Relaxed structures from a DFT study of Co on Ga's site at the threading mixed (a+c) dislocation in GaN (P63mc)

They can include metastable forms and reference structures, such as a clean host or a free molecule. Learned potentials proposed many of the starting structures, and made any amorphous part.

The defect in the dipole's cell (CoGa335N336, net moment 4 μB), relaxed in r2SCAN:
672
Lattice="19.2073 -19.3712 2.4399 18.9034 19.3712 -3.2153 0 0 10.3674" pbc="T T T"
N 16.953 11.997 -1.87
N 21.71 9.215 -1.773
N 20.169 11.986 -1.759
N 23.336 11.995 -1.792
N 15.477 14.846 -1.819
N 18.727 14.77 -1.663
Ga 13.677 10.167 -1.555
N 21.921 14.763 -1.639
Ga 28.041 7.456 -1.491
N 17.452 17.573 -1.452
Ga 26.45 10.164 -1.366
N 20.629 17.536 -1.437
Ga 16.893 10.121 -1.277
Ga 15.338 12.951 -1.323
Ga 24.913 7.426 -1.192
Ga 23.299 10.159 -1.176
Ga 24.938 12.916 -1.184
Ga 26.619 4.719 -1.11
Ga 18.547 7.352 -1.139
Ga 21.758 7.389 -1.081
Ga 20.114 10.134 -1.148
Ga 18.573 12.9 -1.132
Ga 21.774 12.908 -1.09
Ga 17.154 15.701 -1.007
Ga 20.337 4.613 -0.908
Ga 23.512 4.648 -0.93
Ga 20.359 15.673 -0.942
Ga 28.588 2.099 -0.789
Ga 25.458 1.913 -0.685
Ga 19.083 18.453 -0.722
Ga 35.33 0.985 -0.645
Ga 32.191 1.282 -0.637
Ga 19.143 1.822 -0.618
Ga 22.302 1.865 -0.625
Ga 30.315 -0.508 -0.498
N 32.528 4.787 -0.357
Ga 21.061 -0.928 -0.29
Ga 24.222 -0.89 -0.317
Ga 27.362 -0.808 -0.335
N 7.08 4.641 -0.283
Ga 34.142 3.809 -0.151
Ga 12.85 0.537 -0.124
N 10.353 4.575 -0.113
N 8.862 7.397 -0.065
Ga 26.215 -3.632 0.025
Ga 9.882 0.84 0.03
Ga 3.565 0.919 0.045
Ga 6.731 0.911 0.036
N 31.311 -4.391 0.113
N 10.523 10.209 0.096
Ga 29.491 -3.556 0.239
N 12.119 7.326 0.218
Ga 16.793 -3.801 0.32
Ga 5.443 3.695 0.259
Ga 8.654 3.663 0.329
N 29.55 4.805 0.314
N 13.715 4.409 0.403
N 13.722 10.182 0.418
Ga 7.21 6.469 0.451
N 27.981 7.472 0.45
Ga 11.926 3.575 0.557
Ga 10.428 6.413 0.638
N 15.329 7.285 0.591
N 26.405 10.184 0.579
N 15.374 12.971 0.645
Ga 31.274 -6.288 0.721
N 12.202 -4.774 0.727
N 16.916 10.125 0.689
Ga 15.398 -6.59 0.836
Ga 31.19 4.079 0.751
N 26.595 4.69 0.832
N 18.565 7.332 0.824
N 24.892 7.418 0.754
N 20.114 10.136 0.809
N 23.278 10.167 0.774
N 18.572 12.918 0.829
N 24.894 12.946 0.765
N 10.641 -7.438 0.888
N 17.131 4.505 0.931
Ga 29.608 6.614 0.915
N 21.76 7.375 0.874
Ga 12.081 9.207 0.864
N 21.749 12.929 0.863
N 33.479 -1.65 0.983
N 23.525 4.622 1.021
Ga 13.673 6.289 1.016
N 17.133 15.728 0.954
N 20.324 15.704 1.014
Ga 13.844 -9.274 1.075
N 20.364 4.581 1.053
Ga 28.018 9.277 1.071
Ga 13.694 12.058 1.068
N 7.549 -7.387 1.238
Ga 13.845 -4.067 1.187
Ga 33.127 -3.53 1.235
N 28.642 2.016 1.161
Ga 15.276 9.176 1.187
N 19.042 18.494 1.232
Ga 12.276 -6.587 1.337
N 9.224 -4.666 1.268
N 35.352 1.033 1.313
N 32.224 1.349 1.303
N 19.171 1.779 1.341
N 22.335 1.833 1.332
N 25.495 1.875 1.273
Ga 26.502 6.535 1.328
Ga 24.878 9.251 1.347
Ga 16.932 11.984 1.347
N 30.293 -0.531 1.425
N 16.014 1.634 1.357
Ga 28.197 3.845 1.435
Ga 16.952 6.401 1.406
Ga 18.509 9.201 1.404
Ga 23.339 11.993 1.441
Ga 15.449 14.802 1.393
Ga 10.693 -9.241 1.506
N 6.158 -4.607 1.494
Ga 23.371 6.48 1.526
Ga 21.716 9.226 1.457
Ga 20.156 11.978 1.467
N 11.202 -1.987 1.564
N 24.247 -0.926 1.638
N 27.377 -0.854 1.615
Ga 15.611 3.506 1.592
Ga 20.19 6.451 1.552
Ga 18.702 14.746 1.558
Ga 21.902 14.747 1.59
N 8.057 -1.851 1.682
N 14.766 -1.366 1.707
N 17.907 -1.06 1.727
N 21.086 -0.967 1.667
Ga 35.141 -0.851 1.727
Ga 18.813 3.651 1.749
Ga 25.138 3.734 1.693
Ga 9.163 -6.505 1.782
Ga 10.83 -3.825 1.85
N 4.895 -1.832 1.756
N 12.834 0.567 1.805
Ga 21.999 3.698 1.775
N 34.142 3.876 1.798
Ga 17.43 17.536 1.771
Ga 20.601 17.513 1.79
N 23.036 -3.713 1.948
Ga 32.113 -0.573 1.866
N 19.876 -3.752 2.024
N 26.245 -3.674 1.986
N 3.592 0.943 2.001
N 6.756 0.939 1.991
N 9.897 0.881 1.982
Ga 27.154 1.033 1.99
Ga 30.348 1.469 2.019
N 23.07 -14.724 2.119
Ga 7.765 -3.709 2.133
Ga 17.673 0.827 2.108
Ga 20.808 0.909 2.084
Ga 23.97 0.949 2.052
Ga 33.844 2.024 2.102
N 19.9 -14.719 2.185
N 24.829 -11.968 2.25
N 21.625 -6.487 2.191
N 24.819 -6.459 2.172
N 29.513 -3.561 2.185
N 5.47 3.719 2.217
N 21.631 -11.979 2.267
N 23.271 -9.224 2.26
N 26.488 -9.197 2.319
N 28.058 -6.399 2.322
N 16.772 -3.884 2.257
Ga 4.629 -3.692 2.251
Ga 29.048 -1.669 2.348
Ga 14.655 0.575 2.252
N 8.686 3.698 2.292
N 16.781 -14.651 2.375
N 18.474 -11.966 2.429
N 20.094 -9.246 2.36
N 18.474 -6.539 2.375
Ga 19.558 -1.886 2.443
Ga 22.72 -1.841 2.388
Ga 25.884 -1.791 2.381
Ga 12.88 -1.404 2.408
Ga 9.706 -1.005 2.385
Ga 6.52 -0.931 2.448
N 7.234 6.488 2.412
Ga 19.603 -18.449 2.514
Ga 16.394 -2.037 2.536
Ga 3.346 -0.923 2.483
N 11.96 3.596 2.515
N 16.936 -9.257 2.621
N 31.073 3.746 2.564
N 10.465 6.431 2.605
Ga 21.474 -15.683 2.718
N 31.341 -6.29 2.699
Ga 21.494 -4.623 2.692
Ga 24.671 -4.584 2.668
Ga 11.564 1.698 2.714
Ga 2.043 1.848 2.726
Ga 8.385 1.817 2.723
Ga 5.211 1.85 2.707
Ga 18.332 -15.673 2.828
Ga 23.223 -12.907 2.849
N 15.328 -11.937 2.759
Ga 23.239 -7.371 2.844
N 15.339 -6.56 2.775
Ga 27.929 -4.496 2.794
N 12.117 9.2 2.837
Ga 20.061 -12.918 2.937
Ga 21.697 -10.153 2.937
Ga 24.875 -10.125 2.91
Ga 26.444 -7.327 2.899
Ga 18.39 -4.685 2.861
Ga 7.1 4.614 2.939
Ga 32.679 4.688 2.877
N 29.549 6.53 2.853
Ga 28.085 -10.112 3.034
N 13.785 -9.239 3.016
Ga 20.09 -7.41 2.952
N 13.727 -3.78 3.005
N 13.735 6.299 2.995
N 27.97 9.24 3.012
N 13.717 12.07 3.041
Ga 18.552 -10.162 3.118
Ga 29.679 -7.271 3.136
Ga 10.36 4.532 3.099
Ga 16.935 -12.881 3.173
N 12.195 -11.89 3.214
Ga 16.968 -7.441 3.237
N 33.116 -3.527 3.19
Ga 8.851 7.38 3.152
N 15.307 9.174 3.159
N 12.213 -6.528 3.277
Ga 15.318 -4.722 3.331
Ga 31.361 -4.422 3.349
N 26.449 6.488 3.272
N 24.851 9.232 3.294
Ga 10.489 10.196 3.308
N 16.952 11.998 3.314
N 10.634 -9.205 3.447
N 28.111 3.754 3.375
N 16.979 6.38 3.372
Ga 12.08 7.3 3.428
N 18.523 9.196 3.366
N 21.71 9.215 3.411
N 20.169 11.986 3.425
N 23.336 11.995 3.392
N 15.476 14.849 3.365
Ga 15.411 -10.145 3.45
N 15.541 3.52 3.528
N 20.18 6.427 3.51
N 23.339 6.448 3.477
N 18.727 14.77 3.521
N 21.921 14.763 3.545
Ga 13.819 -12.807 3.599
N 25.075 3.681 3.64
Ga 13.758 4.419 3.641
Ga 29.726 4.736 3.556
Ga 13.677 10.168 3.629
Ga 13.839 -7.446 3.674
N 9.103 -6.463 3.725
N 35.108 -0.814 3.679
N 18.77 3.621 3.707
N 21.95 3.655 3.73
Ga 28.047 7.446 3.692
N 20.628 17.536 3.747
N 17.452 17.574 3.731
N 10.735 -3.74 3.786
N 32.085 -0.559 3.803
Ga 15.295 7.292 3.801
Ga 26.452 10.161 3.818
Ga 12.265 -10.105 3.877
N 27.083 0.974 3.95
Ga 16.893 10.121 3.906
Ga 15.337 12.952 3.861
Ga 12.35 -4.728 3.973
N 20.754 0.86 4.037
N 23.907 0.895 4.007
N 30.273 1.341 3.955
Ga 18.547 7.352 4.045
Ga 24.914 7.425 3.992
Ga 20.114 10.134 4.036
Ga 23.3 10.159 4.007
Ga 24.938 12.915 4
Ga 10.707 -7.416 4.132
N 7.699 -3.66 4.079
N 17.623 0.787 4.058
N 33.838 2.092 4.052
Ga 17.085 4.556 4.144
Ga 26.623 4.719 4.075
Ga 21.758 7.389 4.103
Ga 18.573 12.901 4.052
Ga 21.774 12.908 4.094
N 4.578 -3.653 4.203
Ga 33.466 -1.721 4.202
N 14.618 0.548 4.186
Ga 17.154 15.702 4.177
Ga 20.359 15.673 4.242
N 22.668 -1.892 4.342
N 25.835 -1.848 4.337
N 28.971 -1.764 4.305
N 12.826 -1.328 4.343
N 9.647 -0.953 4.344
Ga 20.337 4.613 4.276
Ga 23.513 4.648 4.254
N 19.507 -1.939 4.398
N 3.296 -0.883 4.438
N 6.462 -0.885 4.404
Ga 28.585 2.09 4.393
N 19.627 -18.419 4.471
Ga 7.575 -7.385 4.479
Ga 9.253 -4.691 4.511
N 16.391 -2.115 4.487
Ga 35.331 0.976 4.538
Ga 32.187 1.283 4.539
Ga 25.458 1.912 4.496
Ga 19.083 18.454 4.463
N 21.445 -4.663 4.644
N 24.644 -4.619 4.628
Ga 15.989 1.71 4.579
Ga 19.143 1.822 4.565
Ga 22.302 1.865 4.558
N 21.495 -15.66 4.671
Ga 6.151 -4.623 4.73
Ga 30.316 -0.522 4.67
N 11.501 1.782 4.673
N 1.996 1.888 4.68
N 5.168 1.89 4.662
N 8.345 1.865 4.68
N 18.346 -15.641 4.776
N 23.234 -12.891 4.804
N 23.22 -7.386 4.799
N 18.314 -4.741 4.806
N 27.919 -4.548 4.764
Ga 11.15 -2.073 4.797
Ga 27.362 -0.81 4.849
N 32.588 4.783 4.813
N 20.057 -12.9 4.886
N 21.684 -10.15 4.888
N 24.882 -10.122 4.868
N 20.046 -7.428 4.899
N 26.448 -7.343 4.863
Ga 8.026 -1.884 4.909
Ga 14.736 -1.285 4.945
Ga 17.886 -0.998 4.949
Ga 21.061 -0.928 4.894
Ga 24.221 -0.89 4.867
N 7.081 4.641 4.901
N 28.11 -10.112 5
Ga 4.866 -1.854 4.984
Ga 34.195 3.782 5.039
N 16.911 -12.855 5.113
N 18.519 -10.159 5.063
N 29.715 -7.287 5.11
Ga 12.85 0.537 5.059
N 10.353 4.575 5.07
N 8.862 7.397 5.119
Ga 18.09 -17.503 5.231
N 16.901 -7.47 5.18
Ga 23.012 -3.679 5.175
Ga 26.214 -3.633 5.208
Ga 9.882 0.84 5.214
Ga 3.566 0.919 5.229
Ga 6.731 0.911 5.22
Ga 23.106 -14.752 5.348
N 15.202 -4.813 5.269
N 31.309 -4.389 5.297
Ga 19.863 -3.712 5.256
N 10.524 10.209 5.28
Ga 19.955 -14.754 5.418
N 15.358 -10.158 5.391
Ga 21.624 -6.462 5.423
Ga 24.801 -6.432 5.398
Ga 29.487 -3.558 5.421
Ga 5.445 3.695 5.443
N 12.119 7.326 5.402
N 13.761 -12.84 5.545
Ga 21.661 -11.99 5.5
Ga 24.839 -11.978 5.476
Ga 23.276 -9.215 5.49
Ga 26.474 -9.192 5.541
Ga 28.022 -6.379 5.54
Ga 16.793 -3.801 5.504
Ga 8.654 3.664 5.513
N 29.614 4.763 5.506
Ga 16.86 -14.703 5.606
Ga 20.121 -9.238 5.596
N 13.765 -7.48 5.614
Ga 18.496 -6.511 5.615
N 13.716 4.409 5.587
Ga 7.211 6.469 5.635
N 27.992 7.457 5.631
N 13.722 10.182 5.602
Ga 18.527 -11.985 5.668
Ga 11.927 3.575 5.741
N 12.202 -10.137 5.817
Ga 10.428 6.413 5.822
N 15.329 7.285 5.775
N 26.41 10.178 5.762
N 15.374 12.972 5.829
Ga 16.985 -9.267 5.862
Ga 31.274 -6.287 5.904
N 12.202 -4.773 5.911
N 24.897 7.415 5.938
N 16.916 10.125 5.872
N 24.895 12.944 5.948
Ga 15.4 -11.972 5.995
Ga 15.398 -6.589 6.019
Ga 31.268 4.057 5.957
N 26.613 4.686 6.016
N 18.566 7.332 6.008
Ga 12.082 9.207 6.047
N 20.115 10.136 5.993
N 23.28 10.166 5.958
N 18.572 12.918 6.012
N 21.75 12.928 6.047
N 10.641 -7.438 6.072
N 17.131 4.505 6.114
Ga 29.622 6.592 6.086
N 21.762 7.375 6.057
N 17.132 15.729 6.137
N 33.48 -1.643 6.168
N 20.366 4.581 6.236
N 23.53 4.621 6.205
Ga 13.673 6.289 6.2
N 20.324 15.704 6.198
Ga 13.844 -9.271 6.261
N 28.631 2.001 6.345
Ga 28.023 9.267 6.252
Ga 13.694 12.058 6.251
N 7.549 -7.389 6.422
Ga 13.845 -4.066 6.372
Ga 33.125 -3.527 6.419
Ga 15.276 9.176 6.371
N 19.042 18.494 6.416
Ga 12.277 -11.932 6.459
Ga 12.275 -6.586 6.521
N 9.224 -4.667 6.451
N 35.342 1.032 6.499
N 32.191 1.394 6.483
N 16.014 1.634 6.54
N 19.171 1.779 6.525
N 22.334 1.833 6.516
N 25.492 1.873 6.455
Ga 26.509 6.531 6.512
Ga 24.881 9.249 6.53
Ga 16.932 11.984 6.53
N 30.299 -0.556 6.601
Ga 28.218 3.837 6.615
Ga 16.953 6.401 6.589
Ga 18.51 9.201 6.587
Ga 21.717 9.226 6.641
Ga 23.34 11.992 6.625
Ga 15.449 14.803 6.576
Ga 10.693 -9.241 6.691
N 6.158 -4.608 6.678
N 11.202 -1.987 6.748
Ga 20.191 6.451 6.736
Ga 23.374 6.48 6.71
Ga 20.157 11.978 6.651
Ga 18.702 14.747 6.742
N 24.248 -0.926 6.822
N 27.378 -0.856 6.8
Ga 15.612 3.506 6.776
Ga 21.902 14.747 6.774
N 8.057 -1.851 6.866
N 4.894 -1.832 6.94
N 14.765 -1.366 6.891
N 17.907 -1.06 6.911
N 21.086 -0.967 6.851
Ga 35.144 -0.85 6.915
Ga 18.814 3.651 6.933
Ga 25.146 3.734 6.875
Ga 9.163 -6.505 6.966
Ga 10.83 -3.825 7.034
Ga 32.12 -0.569 7.049
N 12.834 0.567 6.989
Ga 22.002 3.698 6.959
N 34.175 3.868 6.961
Ga 17.428 17.538 6.956
Ga 20.601 17.514 6.974
N 23.036 -3.713 7.131
N 18.042 -17.456 7.185
N 19.876 -3.752 7.208
N 26.244 -3.675 7.17
N 3.591 0.943 7.184
N 6.756 0.939 7.175
N 9.897 0.881 7.166
Ga 23.968 0.95 7.236
Ga 27.14 1.029 7.178
Ga 30.298 1.384 7.179
N 23.072 -14.724 7.302
Ga 7.765 -3.709 7.317
Ga 17.673 0.827 7.292
Ga 20.808 0.909 7.267
Ga 33.834 2.032 7.291
N 19.906 -14.719 7.367
N 24.83 -11.968 7.433
N 23.271 -9.224 7.444
N 21.625 -6.487 7.374
N 24.819 -6.459 7.356
N 16.772 -3.884 7.441
Ga 4.629 -3.692 7.435
N 29.511 -3.566 7.368
Ga 14.655 0.575 7.436
N 5.471 3.719 7.401
N 16.798 -14.649 7.547
N 21.633 -11.979 7.451
N 20.095 -9.245 7.543
N 26.488 -9.198 7.502
N 28.058 -6.4 7.506
Ga 29.045 -1.68 7.538
N 8.686 3.698 7.476
N 18.478 -11.965 7.612
N 18.474 -6.539 7.559
Ga 19.558 -1.886 7.627
Ga 22.72 -1.841 7.571
Ga 25.884 -1.793 7.565
Ga 12.88 -1.403 7.591
Ga 9.705 -1.005 7.568
Ga 6.52 -0.931 7.632
N 7.234 6.488 7.595
Ga 19.604 -18.45 7.699
Ga 16.393 -2.037 7.72
Ga 3.346 -0.923 7.667
N 11.96 3.596 7.699
N 16.937 -9.256 7.805
N 31.085 3.84 7.803
N 10.465 6.431 7.789
Ga 21.478 -15.684 7.902
N 15.336 -11.935 7.936
N 31.341 -6.291 7.883
Ga 21.494 -4.623 7.876
Ga 24.671 -4.584 7.852
Ga 11.564 1.698 7.898
Ga 2.041 1.848 7.909
Ga 8.384 1.817 7.907
Ga 5.211 1.85 7.891
Ga 18.344 -15.672 8.011
Ga 23.224 -12.907 8.033
Ga 23.239 -7.371 8.028
N 15.339 -6.561 7.958
Ga 18.39 -4.685 8.045
Ga 27.928 -4.499 7.978
Co 32.706 4.632 8.044
N 29.541 6.55 8.025
N 12.117 9.199 8.02
Ga 20.064 -12.917 8.121
Ga 21.698 -10.153 8.121
Ga 24.875 -10.126 8.094
Ga 20.09 -7.41 8.136
Ga 26.443 -7.328 8.083
Ga 7.1 4.614 8.123
Ga 28.085 -10.112 8.218
N 13.786 -9.242 8.201
N 13.727 -3.781 8.189
N 13.735 6.299 8.178
N 27.967 9.246 8.193
N 13.717 12.069 8.225
Ga 18.553 -10.161 8.302
Ga 29.679 -7.272 8.32
Ga 10.36 4.532 8.283
Ga 8.851 7.38 8.335
N 15.307 9.173 8.343
Ga 16.94 -12.882 8.357
N 12.205 -11.898 8.395
Ga 16.968 -7.442 8.421
N 33.114 -3.525 8.373
N 12.213 -6.529 8.461
Ga 15.318 -4.723 8.515
Ga 31.362 -4.424 8.534
N 28.107 3.753 8.55
N 26.449 6.489 8.456
N 18.524 9.196 8.549
N 24.85 9.233 8.477
Ga 10.489 10.196 8.492
Ga 15.414 -10.147 8.636
N 10.637 -9.21 8.631
N 16.979 6.38 8.555
Ga 12.08 7.3 8.612
N 15.541 3.52 8.712
N 20.18 6.427 8.693
N 23.338 6.448 8.661
Ga 13.836 -12.805 8.798
N 25.073 3.68 8.822
Ga 13.758 4.419 8.824
Ga 29.686 4.785 8.757
Ga 13.839 -7.448 8.858
N 9.104 -6.465 8.909
N 35.107 -0.81 8.866
N 18.769 3.621 8.891
N 21.949 3.655 8.913
N 10.735 -3.741 8.969
N 32.083 -0.554 8.982
Ga 15.295 7.292 8.985
Ga 12.267 -10.112 9.063
N 27.086 0.977 9.137
N 30.279 1.362 9.121
Ga 12.349 -4.73 9.157
N 17.624 0.787 9.242
N 20.754 0.86 9.221
N 23.907 0.896 9.192
N 33.833 2.1 9.239
Ga 10.708 -7.419 9.316
N 7.7 -3.661 9.263
Ga 17.085 4.556 9.327
N 4.579 -3.654 9.386
Ga 33.463 -1.718 9.389
N 14.618 0.548 9.369
N 22.669 -1.892 9.526
N 25.835 -1.847 9.52
N 28.976 -1.756 9.49
N 12.826 -1.328 9.527
N 9.647 -0.953 9.528
N 19.507 -1.94 9.582
N 3.296 -0.883 9.622
N 6.463 -0.885 9.588
N 19.624 -18.419 9.655
Ga 7.577 -7.389 9.662
Ga 9.254 -4.693 9.695
N 16.391 -2.115 9.671
N 21.445 -4.663 9.828
N 24.644 -4.618 9.812
Ga 15.989 1.71 9.762
N 5.167 1.89 9.846
N 21.497 -15.66 9.855
Ga 6.152 -4.624 9.913
N 27.92 -4.546 9.949
N 11.501 1.782 9.856
N 1.995 1.888 9.863
N 8.345 1.865 9.863
N 18.352 -15.639 9.96
N 23.234 -12.89 9.988
N 23.22 -7.386 9.983
N 26.448 -7.342 10.047
N 18.315 -4.741 9.99
Ga 11.15 -2.074 9.981
N 20.058 -12.899 10.07
N 21.685 -10.15 10.072
N 24.882 -10.122 10.052
N 20.046 -7.428 10.083
Ga 8.026 -1.884 10.092
Ga 14.736 -1.285 10.128
Ga 17.886 -0.999 10.132
N 18.52 -10.159 10.246
N 28.11 -10.112 10.184
Ga 4.866 -1.855 10.168
N 16.912 -12.855 10.298
N 29.715 -7.287 10.293
Ga 18.085 -17.499 10.413
N 16.901 -7.471 10.364
Ga 19.863 -3.712 10.44
Ga 23.012 -3.679 10.359
Ga 23.107 -14.751 10.532
N 15.202 -4.814 10.453
Ga 19.957 -14.754 10.603
N 15.359 -10.163 10.578
Ga 21.624 -6.462 10.606
Ga 24.802 -6.431 10.582
N 13.757 -12.844 10.724
Ga 21.662 -11.99 10.684
Ga 24.839 -11.977 10.659
Ga 23.277 -9.215 10.674
Ga 26.475 -9.191 10.724
Ga 28.023 -6.379 10.724
Ga 16.864 -14.699 10.799
Ga 20.121 -9.238 10.78
N 13.765 -7.481 10.798
Ga 18.496 -6.512 10.799
Ga 18.526 -11.984 10.852
N 12.201 -10.138 11.002
Ga 16.984 -9.27 11.046
Ga 15.39 -11.984 11.183
Ga 12.285 -11.941 11.638
N 18.041 -17.454 12.367
